DFT results

At the HSE06 level, Sr2La2Cu3FeO10 [Pbam] shows a magnitude of the largest Fe magnetic moment within atomic spheres of 3.90 μB and a magnitude of the largest Cu magnetic moment within atomic spheres of 0.56 μB.
According to r²SCAN, Mn3Pt [P-4m2] has a free-carrier plasma frequency of 3.81 eV, an rms electron group velocity at E_F of 3.69 ×10⁵ m/s, a product of electrical resistivity ρ and carrier mean free path λ of 13.9 ×10⁻¹⁶ Ω m², a lowest plasma frequency ω_p of 3.44 eV, a maximum plasma frequency of 3.98 eV and a ρλ product along the best axis of 13.2 ×10⁻¹⁶ Ω m².